[vdW-DF-cx] ordered Sn0.4Ge0.2Si0.4 (C2/m), antimony incorporated on the germanium sublattice (Sb_Ge), 1 in every 6 substituted (remark: doubtful): N(E) within ~0.4 eV of EF = 0.292 states/eV per atom
[SevenNet-l3i5 (machine-learned potential)] Zr2VCo3 (P63/mmc) (remark: without LO-TO splitting): top zone-centre optical mode = 267 1/cm
[PBEsol] MgYAl (P63/mmc), (10-10) surface, 13.1 Å film: N(E) within ~0.2 eV of EF = 0.815 states/eV per atom
[PBEsol] Fe11Si5 (Pm-3m), ruthenium incorporated on the silicon sublattice (Ru_Si) (site 3 of 3), 1 in every 10 substituted: energy of substitution = 2.58 eV
[LDA] NbWSi3C5 (P3m1), neutral niobium-site vacancy (V_Nb), cell size N_atoms = 40: N(E) within ~0.4 eV of EF = 0.260 states/eV per atom
[SevenNet-0 (machine-learned potential)] Ta3MoRu10Co2 (I4/mmm): GH = 36.90 GPa, VRH-averaged elastic modulus E = 105.7 GPa, maximum phonon frequency at Γ (simulation cell) = 207.8 1/cm, mixing energy relative to Ta2Ru5Co and Mo2Ru5Co in the P4/mmm structure = 18.41 meV/atom, Hill-averaged Poisson ratio = 0.433, aggregate compressional wave velocity VP = 4.950 km s⁻¹
[PBEsol] CaMnIrGe2 (I-4m2): magnetic moment = 0.51 μB per atom
[r²SCAN+D3(BJ)] (010) SrHOBr surface (C2/m), 6.4 Å thick: ionization potential = 5.89 eV
[vdW-DF2] HfTi5CuTe2 (Amm2): theoretical band gap = 0.00 eV
[r²SCAN+D3(BJ)] InAlS3 (C2/m), two-dimensional structure, N = 2 layers: CBM depth below vacuum = 5.14 eV
[HSE06] (110) ScAgF4 surface (P2_1/c), 9.7 Å thick: surface energy = 0.41 J/m^2
[AM05] ordered Sn0.5Ge0.5 (Cm) (remark: doubtful: it includes the strain energy of another functional's geometry): ΔHf = 0.05 eV atom⁻¹
[HISS] (110) Ta5Ru3 surface (P4/mmm), 11.2 Å thick: theoretical band gap = 0.00 eV
[vdW-DF3-opt2] Ti3Ru2Cu (P4/mmm), neutral titanium-on-ruthenium antisite (Ti_Ru), 24-atom cell, chemical potentials of the pure elements (remark: doubtful: it includes the strain energy of another functional's geometry): defect formation enthalpy ΔHf = 1.82 eV
[HSE06] Pd5Ni (R32), (10-10) surface, 5.4 Å film: work function φ = 4.78 eV
[r2SCAN] (100) LaFeIrSi2 surface (I-4m2), 8.1 Å thick: magnetic moment = 0.44 μB per atom